Task: estimate the harmonic transition-state theory on optB88-vdW//rev-vdW-DF2 result for the loss of one H atom from adsorbed HCO to the Rh(111) surface, leaving CO* and H* (remark: the same calculation in rev-vdW-DF2 missed its lab check on barriers).
Answer: log10 k$_{fwd}$ (s⁻¹) at 200 °C 9.8, log10 k$_{fwd}$ (s⁻¹) at 300 °C 10.4, log10 k$_{fwd}$ (s⁻¹) at 400 °C 10.9 and log10(k$_{rev}$/s⁻¹) at 300 °C, per site at unit coverages 0.2

Task: estimate the harmonic transition-state theory on optB88-vdW//rev-vdW-DF2 result for the reaction Ru(C2H5)(Cp)* → Ru(C2H5)* + (Cp)* on Ru(10-15) (remark: the same calculation in rev-vdW-DF2 missed its lab check on barriers).
Answer: log10 k$_{fwd}$ (s⁻¹) at 200 °C 11.0, log10 k$_{fwd}$ (s⁻¹) at 300 °C 11.4, log10 k$_{fwd}$ (s⁻¹) at 400 °C 11.6 and log10(k$_{rev}$/s⁻¹) at 300 °C, per site at unit coverages 7.8

Q: What does harmonic transition-state theory on RPBE//rev-vdW-DF2 give for the CH$_{2}$C(O)CC(C)O* fragmentation step giving CH$_{2}$C(C)O* + CCO* on an Mo(110) slab?
A: The log10 k$_{fwd}$ (s⁻¹) at 200 °C is 10.7, the log10 k$_{fwd}$ (s⁻¹) at 300 °C is 11.2, the log10 k$_{fwd}$ (s⁻¹) at 400 °C is 11.7 and the log10(k$_{rev}$/s⁻¹) at 300 °C, per site at unit coverages is 4.1.

Task: estimate the harmonic transition-state theory on r2SCAN+rVV10//rev-vdW-DF2 result for the elementary step CH$_{2}$OH* → CH$_{2}$* + OH* on θ-CuAl$_{2}$(001) with Al termination (remark: the same calculation in rev-vdW-DF2 missed its lab check on barriers).
Answer: log10 k$_{fwd}$ (s⁻¹) at 200 °C 7.7, log10 k$_{fwd}$ (s⁻¹) at 300 °C 8.7, log10 k$_{fwd}$ (s⁻¹) at 400 °C 9.5 and log10(k$_{rev}$/s⁻¹) at 300 °C, per site at unit coverages -13.1